Formula	Symmetry	Case	observed	Functional	Result
orthorhombic SrPbTi2O6 (strontium lead titanium oxide)	Pmm2, No. 25	-	Pb0.5Sr0.5TiO3 (alloy): refractive index = 2.27 (film, at 532 nm)	GGA-PBEsol	lowest ω_opt(Γ) (< 0 if imaginary) 62.78 1/cm; ⟨ε∞⟩ 6.608; κl,avg (300 K) 3.337 W m⁻¹ K⁻¹; mean phonon thermal conductivity κph at 300 K, excluding phonon-isotope scattering 3.344 W m⁻¹ K⁻¹; n_avg (long-wavelength limit, mean over directions) 2.571
monoclinic Al2TeS4	C2/m, No. 12	-	-	rVV10	lowest ω_opt(Γ) (< 0 if imaginary) 55.65 1/cm
CuPd2In	Fm-3m	-	-	r²SCAN	lowest ω_opt(Γ) (< 0 if imaginary) 128.3 1/cm
rhombohedral Te2Se	R3m, No. 160	at p = 1 GPa	-	PET-MAD-S 1.6+D3(BJ) (machine-learned potential)	lowest ω_opt(Γ) (< 0 if imaginary) 82.56 1/cm; κl,avg (300 K) 2.617 W m⁻¹ K⁻¹; lattice thermal conductivity κ⊥ (normal to c) at 300 K 3.264 W m⁻¹ K⁻¹; κL,c(300 K) 1.321 W m⁻¹ K⁻¹; mean phonon thermal conductivity κph at 300 K, excluding phonon-isotope scattering 2.636 W m⁻¹ K⁻¹